* bare Ru(0001) slab, C atom (bonded to 2 H and O, and to Ru of the surface) of intact adsorbed HCHO, θ = 0.99 nm⁻²: RPBE ΔSCF on r2SCAN+rVV10 geometries (remark: not checked against measurements) ΔBE(C 1s) vs. C bonded to 2 H and O in HCHO(g) (adsorbate-free surface work function added) -5.37 eV
* (111) surface of iridium with 25% of its fcc hollows occupied by oxygen in a 2×2 superstructure, C atom (bonded to 3 H and C; one of 2 alike) of intact adsorbed AlMe2(OiPr), θ = 0.98 nm⁻²: RPBE ΔSCF on r2SCAN+rVV10 geometries (remark: not checked against measurements; at best metastable, as a reacted form is lower) core-level C 1s binding-energy shift (relative to C bonded to 3 H and C in gaseous AlMe2(OiPr), after adding the adsorbate-free surface's work function) -0.86 eV
* Mo(110)-(2×1) with 0.5 ML of O in threefold hollow sites, C atom (bonded to H and 2 N; C-N 1.34 Å) of intact adsorbed 1,2,4-triazole, θ = 0.89 nm⁻²: RPBE ΔSCF on r2SCAN+rVV10 geometries (remark: not checked against measurements) core-level C 1s binding-energy shift (relative to C bonded to H and 2 N in gaseous triazole, 1.32 and 1.36 Å from its heavy neighbours, after adding the adsorbate-free surface's work function) -1.38 eV
* bare RuAl(110), C atom (bonded to 3 H and C; one of 3 alike) of intact adsorbed AlEt3, coverage 1.00 per nm²: RPBE ΔSCF on r2SCAN+rVV10 geometries (remark: not checked against measurements) core-level C 1s binding-energy shift (relative to C bonded to 3 H and C in gaseous AlEt3, after adding the adsorbate-free surface's work function) -1.59 eV
* bare Rh(111) slab, C atom (bonded to 3 H and Si; C-Si 1.89 Å) of intact adsorbed SiMe3(NHSiMe3), θ = 1.01 nm⁻²: r2SCAN ΔSCF on r2SCAN+rVV10 geometries (remark: not checked against measurements; at best metastable, as a reacted form is lower) core-level C 1s binding-energy shift (relative to C bonded to 3 H and Si in gaseous SiMe3(NHSiMe3), after adding the adsorbate-free surface's work function) -1.06 eV, initial-state part of the C 1s shift (relative to C bonded to 3 H and Si in gaseous SiMe3(NHSiMe3), after adding the adsorbate-free surface's work function) 1.59 eV, final-state (screening) part of the C 1s shift (relative to C bonded to 3 H and Si in gaseous SiMe3(NHSiMe3), after adding the adsorbate-free surface's work function) -2.65 eV
* monoclinic HfO2(-111) hydroxylated to 2.3 bridged and 2.3 terminal OH groups/nm², C atom (bonded to 3 H and N; one of 8 alike) of intact adsorbed Hf(NMe2)4, θ = 0.76 nm⁻²: r2SCAN ΔSCF on r2SCAN+rVV10 geometries (remark: not checked against measurements; at best metastable, as a reacted form is lower) C 1s binding energy shift relative to C bonded to 3 H and one N in gas-phase TDMAH -0.63 eV, carbon 1s chemical shift (initial-state part, relative to carbon bonded to 3 H and N in TDMAH vapour) 0.40 eV, final-state (FS) term of the C 1s CLS vs. C coordinated by 3 H and N in a free TDMAH molecule -1.03 eV
* α-cristobalite SiO2(101) with 4.9 single silanols per nm², C atom (bonded to 3 H and C; one of 5 alike) of intact adsorbed Nb(OEt)5, coverage 0.61 per nm²: HSE06 ΔSCF on r2SCAN+rVV10 geometries (remark: not checked against measurements) core-level C 1s binding-energy shift (relative to C bonded to 3 H and C in gaseous Nb(OEt)5) -0.55 eV
* clean TiN(100) slab, C atom (bonded to H and 2 N) of intact adsorbed imidazole, θ = 0.86 nm⁻²: r2SCAN ΔSCF on r2SCAN+rVV10 geometries (remark: not checked against measurements; the hole is probably overscreened in this small cell) core-level C 1s binding-energy shift (relative to C bonded to H and 2 N in gaseous imidazole, after adding the adsorbate-free surface's work function) -2.47 eV, final-state (screening) part of the C 1s shift (relative to C bonded to H and 2 N in gaseous imidazole, after adding the adsorbate-free surface's work function) -3.66 eV
* CoSi2(111) (bare, Si-Co-Si termination), C atom (bonded to 2 F and C, and to Si of the surface; one of 2 alike) of intact adsorbed hexafluorobutadiene, θ = 0.91 nm⁻²: r2SCAN ΔSCF on r2SCAN+rVV10 geometries (remark: not checked against measurements; at best metastable, as a reacted form is lower) chemical shift of the carbon 1s binding energy relative to C with 2 F and one C as neighbours in C4F6 vapour after adding the work function of the surface without adsorbate -2.81 eV, ΔBE_initial(C 1s) vs C bonded to 2 F and C in gas-phase C4F6 (adsorbate-free surface WF added) -0.29 eV, final-state part of ΔBE(C 1s) vs. C bonded to 2 F and C in C4F6(g) (work function Φ of the adsorbate-free surface added) -2.52 eV
* bare Co(0001), C atom (in C6H6N; bonded to H and 2 C, and to Co of the surface; one of 2 alike) of the adsorbed product of the step aniline → NHPh* + H* (aniline dissociates at a bond to H), coverage 1.19 per nm²: r2SCAN ΔSCF on r2SCAN+rVV10 geometries (remark: not checked against measurements; the product may have lower forms) C 1s binding energy shift vs. gaseous aniline (reference C bonded to H and 2 C, bond lengths to non-H atoms 1.39 and 1.40 Å) after adding the work function of the surface without the adsorbate -0.54 eV, initial-state part of the C 1s shift (relative to C bonded to H and 2 C in gaseous aniline, 1.39 and 1.40 Å from its heavy neighbours, after adding the adsorbate-free surface's work function) 2.29 eV, final-state (screening) part of the C 1s shift (relative to C bonded to H and 2 C in gaseous aniline, 1.39 and 1.40 Å from its heavy neighbours, after adding the adsorbate-free surface's work function) -2.83 eV
* Si0.5Ge0.5(100)-2×1 with 1 ML of H (one on every dimer atom), C atom (in C6H18HfN3; bonded to 3 H and N; one of 6 alike) of the adsorbed product of the step Si-H* + Hf(NMe2)4 → Si-Hf(NMe2)3* + HNMe2, θ = 0.82 nm⁻²: PBEsol ΔSCF on r2SCAN+rVV10 geometries (remark: not checked against measurements; one random arrangement of the alloy; the product may have lower forms) C 1s binding energy shift relative to C bonded to 3 H and one N in gas-phase TDMAH -0.20 eV
* bare W(110), C atom (bonded to 3 H and Si; one of 3 alike) of intact adsorbed SiMe3(NMe2), coverage 0.88 per nm²: RPBE ΔSCF on r2SCAN+rVV10 geometries (remark: not checked against measurements; the hole is probably overscreened in this small cell; a charge-transfer final state, so the main line may lie higher) C 1s core-level shift vs. C bound to 3 H and Si in gas-phase DMATMS after adding the work function of the adsorbate-free surface 0.20 eV
* hydroxylated α-Al2O3(0001) (15.3 bridging OH/nm²), C atom (bonded to 3 H and Ga) of intact adsorbed GaMe, θ = 0.73 nm⁻²: PBEsol ΔSCF on r2SCAN+rVV10 geometries (remark: not checked against measurements) core-level C 1s binding-energy shift (relative to C bonded to 3 H and Ga in gaseous GaMe) -1.55 eV
* wurtzite AlN (space group P63mc), C on N's site next to a vacancy of N, charge 0, atom: C with 4 Al at 1.86 to 1.94 Å, part of the defect: HSE06 ΔSCF on r2SCAN geometries (remark: such values missed their lab check) C 1s BE shift referenced to the carbon-on-nitrogen defect with charge -1 0.79 eV
* 4H-carborundum (space group P63mc), F substituting for C adjacent to a vacant C site (FC–VC), 4H polytype, charge +3, on the C site with 4 Si at 1.89 Å and the C site with 4 Si at 1.88 to 1.90 Å, atom: C with 4 Si at 1.84 to 1.92 Å, 3.0 Å from the defect: HSE06 ΔSCF on r2SCAN geometries (remark: such values missed their lab check) C 1s binding energy shift with respect to the corresponding site in the pristine bulk 1.44 eV, C 1s binding energy minus its site-averaged value in the defect-free lattice 1.42 eV
* clean NiSi(010) slab (Miller indices referred to the Pnma cell with b shortest), C atom (bonded to 3 H and Pt; C-Pt 2.11 Å) of intact adsorbed Pt(MeCp)Me3, θ = 0.89 nm⁻²: PBEsol ΔSCF on r2SCAN+rVV10 geometries (remark: not checked against measurements; the thin slab distorts; the surface is metastable, as it has a lower form; partly dissociated, with a bond stretched by over 18%; at best metastable, as a reacted form is lower; a charge-transfer final state, so the main line may lie higher) C 1s binding energy shift relative to C bonded to 3 H and Pt in gas-phase MeCpPtMe3, with the work function of the adsorbate-free surface added -1.42 eV
* β-Si3N4(0001) surface with 6.0 NH2 and 6.0 NH groups per nm², C atom (in C3H7Cl2Si; bonded to 3 H and C) of the adsorbed product of the step N-H* + Si(nPr)Cl3 → N-Si(nPr)Cl2* + HCl, θ = 0.67 nm⁻²: HSE06 ΔSCF on r2SCAN+rVV10 geometries (remark: not checked against measurements; the product may have lower forms) core-level C 1s binding-energy shift (relative to C bonded to 3 H and C in gaseous Si(nPr)Cl3) -1.59 eV
* zinc-blende gallium monoarsenide (space group F-43m), C substituting for As adjacent to a vacant As site (CAs–VAs), charge +2, atom: C with 4 Ga at 1.98 to 2.09 Å, part of the defect: HSE06 ΔSCF on r2SCAN geometries (remark: such values missed their lab check; one k-point can split like atoms by about 0.3 eV) C 1s BE shift referenced to the carbon-on-arsenic defect with charge -1 0.78 eV
* bare Cu(111) slab, C atom (in C5H5Ru; bonded to H, 2 C and Ru; one of 5 alike) of the adsorbed product of the step RuCp2 → Ru(C5H5)* + C5H5*, θ = 1.14 nm⁻²: RPBE ΔSCF on r2SCAN+rVV10 geometries (remark: not checked against measurements; the product may have lower forms) C 1s XPS chemical shift vs. C bonded to H, 2 C and Ru in RuCp2 vapor with the work function of the adsorbate-free surface added -0.86 eV
* hydroxylated anatase TiO2(001), with 4.7 terminal OH per nm², C atom (bonded to H, O and 2 C) of intact adsorbed iPrOH, coverage 0.78 per nm²: HSE06 ΔSCF on r2SCAN+rVV10 geometries (remark: not checked against measurements; the real surface's full reconstruction is left out) core-level C 1s binding-energy shift (relative to C bonded to H, O and 2 C in gaseous iPrOH) -0.08 eV
* Si(110), with one H on each top Si atom, C atom (in C5H9O2; bonded to H, O and 2 C) of reacted acetylacetone (enol) (turned into C5H9O2 (with H from the slab, on Si)), coverage 0.80 per nm²: PBEsol ΔSCF on r2SCAN+rVV10 geometries (remark: not checked against measurements; other products may be lower) C 1s binding energy shift vs. gas-phase acetylacetone (reference C bonded to O and 2 C, bond lengths to non-H atoms 1.25, 1.43 and 1.50 Å) -1.74 eV
* hydroxylated monoclinic ZrO2 (-111) facet with 4.5 μ-OH groups per nm², C atom (in C4H10O3P; bonded to 2 H and 2 C; one of 2 alike) of reacted BuPO3H2 (split into C4H10O3P (on Zr) and H (on O)), θ = 0.75 nm⁻²: HSE06 ΔSCF on r2SCAN+rVV10 geometries (remark: not checked against measurements; other products may be lower) core-level C 1s binding-energy shift (relative to C bonded to 2 H and 2 C in gaseous BuPO3H2, 1.52 and 1.52 Å from its heavy neighbours) -0.77 eV
* amorphous InGaZnO4 with 6.9 OH per nm², C atom (in C6H17N2OZr; bonded to 3 H and N; one of 2 alike) of the adsorbed product of the step O-Zr(NEtMe)3* + H2O → O-Zr(NEtMe)2(OH)* + HNEtMe (earlier: Zr(NEtMe)4 binds at O-H and loses NEtMe as HNEtMe), coverage 0.86 per nm²: HSE06 ΔSCF on r2SCAN+rVV10 geometries (remark: not checked against measurements; one small patch, and a learned potential made the glass; the surface is metastable, as it has a lower form; the product may have lower forms) C 1s BE shift (ref. C bonded to 3 H and N in TEMAZ gas) -0.18 eV